1. ScInSi₂O₇ (space group C2), +3% axial strain in the [010] direction: DFT-LDA strain energy 3.774 meV/atom, uniaxial stress (tension positive) 3.571 GPa
2. ordered In₀.₇₅Ga₀.₂₅P₀.₂₅As₀.₇₅ (space group R3m), +1.5% axial strain in the [112̄0] direction: PW91 strain energy 1.260 meV/atom, uniaxial stress (tension positive) 0.999 GPa
3. Co4GeSi3 (space group R3), +3% biaxial strain in the (10-10) plane, other dimensions held: GFN1-xTB (tight binding) strain energy 24.52 meV/atom, mean in-plane normal stress in the tension-positive convention 10.32 GPa
4. tungstia (WO₃) (space group Pm3̄m), +1.5% isotropic strain within the (110) plane: SevenNet-0 (machine-learned potential) strain energy 7.820 meV/atom, mean in-plane normal stress in the tension-positive convention 5.694 GPa
5. TiMoS₄ (space group P6̄m2), uniaxially strained by +1.5% along [11̄00], zero transverse strain: PBE+D3(BJ) strain energy 2.065 meV/atom, uniaxial stress (tension positive) 2.798 GPa
6. zinc telluride (ZnTe), +3% isotropic strain within the (001) plane: GGA-PBEsol strain energy 8.582 meV/atom
7. ordered Ta₀.₅Nb₀.₅WS₄ (space group Pmm2), under biaxial strain of +4.5% in the (010) plane, other dimensions fixed: PBE+D3(BJ) strain energy 57.11 meV/atom, mean in-plane normal stress in the tension-positive convention 10.49 GPa
8. ZnInAlO4 (space group Imma), -3% uniaxial strain along [010]: r2SCAN meta-GGA strain energy 6.742 meV/atom, uniaxial stress (tension positive) -6.548 GPa
9. FeLa2BiO6 (space group R-3), -0.8% uniaxial strain along [1-100]: MACE-MPA-0 (machine-learned potential) strain energy 0.334 meV/atom, uniaxial stress (tension positive) -0.900 GPa
10. Ti₂Ni₂AlSb (space group R3m), +1.6% isotropic strain within the (0001) plane: PET-OMat-S (machine-learned potential) strain energy 5.937 meV/atom, mean in-plane normal stress in the tension-positive convention 3.598 GPa
11. TlPbI3 (space group Cmcm), +1.5% shear strain between [001] and [100]: PET-MAD-S 1.6 (machine-learned potential) strain energy 0.200 meV/atom, τ_shear 0.102 GPa
12. C15 ScNi₂, +1% isotropic strain within the (001) plane: PET-OMAD-S (machine-learned potential) strain energy 1.708 meV/atom, mean in-plane normal stress in the tension-positive convention 2.043 GPa
13. RuPtNi₂Ge₄ (space group Pm), -1.2% isotropic strain within the (001) plane: MACE-MPA-0 (machine-learned potential) strain energy 2.508 meV/atom, mean in-plane normal stress in the tension-positive convention -2.242 GPa
14. CsAg₃O₂ (space group P3̄m1), -1.6% isotropic strain within the (0001) plane: GGA-PBEsol strain energy 2.370 meV/atom, mean in-plane normal stress in the tension-positive convention -0.909 GPa
15. molybdenum mononitride (MoN) (space group P6₃/mmc), +2% isotropic strain within the (0001) plane: MACE-MPA-0 (machine-learned potential) strain energy 18.32 meV/atom, mean in-plane normal stress in the tension-positive convention 14.06 GPa
16. ordered Mg₀.₅Zn₀.₅O (space group P3m1), -1% isotropic strain within the (0001) plane: PET-OMat-S (machine-learned potential) strain energy 1.560 meV/atom, mean in-plane normal stress in the tension-positive convention -2.038 GPa